Calculations on AgBS2 (P21, #4) with DFT-r2SCAN yield a strongest Raman line of 911 cm-1, a strongest Raman line percent of area of 18, a strongest Raman line efficiency of 660 ×10⁻⁹ per cm per sr, a total Raman efficiency of 3800 ×10⁻⁹ per cm per sr and a mean electronic permittivity of 6.06. When HfO2 (phase not stated) is measured, the electronic permittivity is 4 (refractive index squared). Calculations on ferroelectric orthorhombic hafnium(IV) oxide with DFT-r2SCAN yield a strongest Raman line of 380 cm-1, a strongest Raman line percent of area of 11, a strongest Raman line efficiency of 52 ×10⁻⁹ per cm per sr, a total Raman efficiency of 490 ×10⁻⁹ per cm per sr and a mean electronic permittivity of 4.70. With DFT-r2SCAN, we obtain for ScCu2LaO2Se2 (P4mm, #99) a strongest Raman line of 71 cm-1, a strongest Raman line percent of area of 33, a strongest Raman line efficiency of 1500 ×10⁻⁹ per cm per sr, a total Raman efficiency of 4400 ×10⁻⁹ per cm per sr and a mean electronic permittivity of 8.15. With r2SCAN+rVV10 and r2SCAN, we obtain for HgGeS (P3m1, #156) a strongest Raman line of 51 cm-1, a strongest Raman line percent of area of 53, a strongest Raman line efficiency of 15000 ×10⁻⁹ per cm per sr, a total Raman efficiency of 28000 ×10⁻⁹ per cm per sr and a mean electronic permittivity of 11.08. Calculations on HgZn3Se4 (Pmn21) with r2SCAN+rVV10 and r2SCAN yield a strongest Raman line of 170 cm-1, a strongest Raman line percent of area of 36, a strongest Raman line efficiency of 610 ×10⁻⁹ per cm per sr, a total Raman efficiency of 1700 ×10⁻⁹ per cm per sr and a mean electronic permittivity of 7.17. With DFT-r2SCAN, we obtain for GaAlP2 (R3m) a strongest Raman line of 351 cm-1, a strongest Raman line percent of area of 44, a strongest Raman line efficiency of 310 ×10⁻⁹ per cm per sr, a total Raman efficiency of 720 ×10⁻⁹ per cm per sr and a mean electronic permittivity of 8.34. With r2SCAN+rVV10 and r2SCAN, we obtain for SiNF (Pmn21) a strongest Raman line of 328 cm-1, a strongest Raman line percent of area of 50, a strongest Raman line efficiency of 37 ×10⁻⁹ per cm per sr, a total Raman efficiency of 73 ×10⁻⁹ per cm per sr and a mean electronic permittivity of 2.84. Calculations on Zn2SiO5 (Imm2, #44) with DFT-r2SCAN yield a strongest Raman line of 894 cm-1, a strongest Raman line percent of area of 35, a strongest Raman line efficiency of 38 ×10⁻⁹ per cm per sr, a total Raman efficiency of 110 ×10⁻⁹ per cm per sr and a mean electronic permittivity of 2.75. With r2SCAN+rVV10 and r2SCAN, we obtain for defect chalcopyrite zinc gallium telluride a strongest Raman line of 107 cm-1, a strongest Raman line percent of area of 52, a strongest Raman line efficiency of 10000 ×10⁻⁹ per cm per sr, a total Raman efficiency of 19000 ×10⁻⁹ per cm per sr and a mean electronic permittivity of 9.07. With DFT-r2SCAN, we obtain for K3Nb(O2)4 (potassium tetraperoxoniobate(V)) (I-42m, #121) a strongest Raman line of 911 cm-1, a strongest Raman line percent of area of 27, a strongest Raman line efficiency of 95 ×10⁻⁹ per cm per sr, a total Raman efficiency of 350 ×10⁻⁹ per cm per sr and a mean electronic permittivity of 2.67. Calculations on ordered Mg0.5Hg0.5S (P3m1, #156) with DFT-r2SCAN yield a strongest Raman line of 197 cm-1, a strongest Raman line percent of area of 41, a strongest Raman line efficiency of 400 ×10⁻⁹ per cm per sr, a total Raman efficiency of 990 ×10⁻⁹ per cm per sr and a mean electronic permittivity of 5.72. Calculations on Ge(SO4)2 (germanium(IV) sulfate) (C2/c, #15) with r2SCAN+rVV10 and r2SCAN yield a strongest Raman line of 322 cm-1, a strongest Raman line percent of area of 26, a strongest Raman line efficiency of 100 ×10⁻⁹ per cm per sr, a total Raman efficiency of 380 ×10⁻⁹ per cm per sr and a mean electronic permittivity of 2.50. With r2SCAN+rVV10 and r2SCAN, we obtain for BaAu2GeSe3S (P1) a strongest Raman line of 214 cm-1, a strongest Raman line percent of area of 41, a strongest Raman line efficiency of 5800 ×10⁻⁹ per cm per sr, a total Raman efficiency of 14000 ×10⁻⁹ per cm per sr and a mean electronic permittivity of 7.08. With DFT-r2SCAN, we obtain for Sb2O9S2 (P41212, #92) a strongest Raman line of 77 cm-1, a strongest Raman line percent of area of 10, a strongest Raman line efficiency of 110 ×10⁻⁹ per cm per sr, a total Raman efficiency of 1100 ×10⁻⁹ per cm per sr and a mean electronic permittivity of 3.19. With r2SCAN+rVV10 and r2SCAN, we obtain for BaCu2SnSe4 (Ama2) a strongest Raman line of 178 cm-1, a strongest Raman line percent of area of 38, a strongest Raman line efficiency of 27000 ×10⁻⁹ per cm per sr, a total Raman efficiency of 72000 ×10⁻⁹ per cm per sr and a mean electronic permittivity of 8.66. Calculations on Ta7Cu3O19 (P63/m, #176) with DFT-r2SCAN yield a strongest Raman line of 597 cm-1, a strongest Raman line percent of area of 37, a strongest Raman line efficiency of 1300 ×10⁻⁹ per cm per sr, a total Raman efficiency of 3500 ×10⁻⁹ per cm per sr and a mean electronic permittivity of 6.07. Calculations on CaGeN2 (I-42d) with DFT-r2SCAN yield a strongest Raman line of 541 cm-1, a strongest Raman line percent of area of 63, a strongest Raman line efficiency of 290 ×10⁻⁹ per cm per sr, a total Raman efficiency of 460 ×10⁻⁹ per cm per sr and a mean electronic permittivity of 5.19. With DFT-r2SCAN, we obtain for LiRb2PO4 (Cmc21, #36) a strongest Raman line of 925 cm-1, a strongest Raman line percent of area of 46, a strongest Raman line efficiency of 33 ×10⁻⁹ per cm per sr, a total Raman efficiency of 73 ×10⁻⁹ per cm per sr and a mean electronic permittivity of 2.44. With DFT-r2SCAN, we obtain for BaZnSe2O6 (P21/c, #14) a strongest Raman line of 857 cm-1, a strongest Raman line percent of area of 28, a strongest Raman line efficiency of 180 ×10⁻⁹ per cm per sr, a total Raman efficiency of 660 ×10⁻⁹ per cm per sr and a mean electronic permittivity of 3.14. With DFT-r2SCAN, we obtain for Y2TeO6 (P212121, #19) a strongest Raman line of 736 cm-1, a strongest Raman line percent of area of 41, a strongest Raman line efficiency of 220 ×10⁻⁹ per cm per sr, a total Raman efficiency of 540 ×10⁻⁹ per cm per sr and a mean electronic permittivity of 3.73. With r2SCAN+rVV10 and r2SCAN, we obtain for AgTaO7Se2 (Cmcm, #63) a strongest Raman line of 796 cm-1, a strongest Raman line percent of area of 20, a strongest Raman line efficiency of 500 ×10⁻⁹ per cm per sr, a total Raman efficiency of 2500 ×10⁻⁹ per cm per sr and a mean electronic permittivity of 4.36. Calculations on Bi2LuO4Cl (P4/mmm, #123) with DFT-r2SCAN yield a strongest Raman line of 559 cm-1, a strongest Raman line percent of area of 36, a strongest Raman line efficiency of 330 ×10⁻⁹ per cm per sr, a total Raman efficiency of 900 ×10⁻⁹ per cm per sr and a mean electronic permittivity of 5.10. With DFT-r2SCAN, we obtain for AlHg2AgS4 (I-42m, #121) a strongest Raman line of 130 cm-1, a strongest Raman line percent of area of 34, a strongest Raman line efficiency of 3000 ×10⁻⁹ per cm per sr, a total Raman efficiency of 9100 ×10⁻⁹ per cm per sr and a mean electronic permittivity of 6.97. With DFT-r2SCAN, we obtain for SnZn2GeN4 (Pmn21, #31) a strongest Raman line of 612 cm-1, a strongest Raman line percent of area of 51, a strongest Raman line efficiency of 1100 ×10⁻⁹ per cm per sr, a total Raman efficiency of 2100 ×10⁻⁹ per cm per sr and a mean electronic permittivity of 6.29. With DFT-r2SCAN, we obtain for SrAg2GeS4 (I222) a strongest Raman line of 358 cm-1, a strongest Raman line percent of area of 49, a strongest Raman line efficiency of 2900 ×10⁻⁹ per cm per sr, a total Raman efficiency of 5900 ×10⁻⁹ per cm per sr and a mean electronic permittivity of 6.08. With r2SCAN+rVV10 and r2SCAN, we obtain for WOCl4 (tungsten tetrachloride oxide) (I4, #79) a strongest Raman line of 820 cm-1, a strongest Raman line percent of area of 26, a strongest Raman line efficiency of 1400 ×10⁻⁹ per cm per sr, a total Raman efficiency of 5200 ×10⁻⁹ per cm per sr and a mean electronic permittivity of 4.14. Calculations on gamma-BaAlF5 (P21) with DFT-r2SCAN yield a strongest Raman line of 504 cm-1, a strongest Raman line percent of area of 15, a strongest Raman line efficiency of 4.1 ×10⁻⁹ per cm per sr, a total Raman efficiency of 27 ×10⁻⁹ per cm per sr and a mean electronic permittivity of 2.21. Calculations on LaF3 (P63cm) with DFT-r2SCAN yield a strongest Raman line of 354 cm-1, a strongest Raman line percent of area of 26, a strongest Raman line efficiency of 27 ×10⁻⁹ per cm per sr, a total Raman efficiency of 100 ×10⁻⁹ per cm per sr and a mean electronic permittivity of 2.76. With DFT-r2SCAN, we obtain for SrWO4 (strontium tungsten oxide) (P4/nbm, #125) a strongest Raman line of 908 cm-1, a strongest Raman line percent of area of 48, a strongest Raman line efficiency of 310 ×10⁻⁹ per cm per sr, a total Raman efficiency of 640 ×10⁻⁹ per cm per sr and a mean electronic permittivity of 3.42. With DFT-r2SCAN, we obtain for Pd2CaSr7O12 (R32, #155) a strongest Raman line of 551 cm-1, a strongest Raman line percent of area of 42, a strongest Raman line efficiency of 880 ×10⁻⁹ per cm per sr, a total Raman efficiency of 2100 ×10⁻⁹ per cm per sr and a mean electronic permittivity of 4.52. With r2SCAN+rVV10 and r2SCAN, we obtain for MgCd2Se3 (Imm2) a strongest Raman line of 59 cm-1, a strongest Raman line percent of area of 46, a strongest Raman line efficiency of 240 ×10⁻⁹ per cm per sr, a total Raman efficiency of 520 ×10⁻⁹ per cm per sr and a mean electronic permittivity of 5.54. Calculations on Ir3ScB2 (P6/mmm, #191) with DFT-r2SCAN yield a strongest Raman line of 689 cm-1.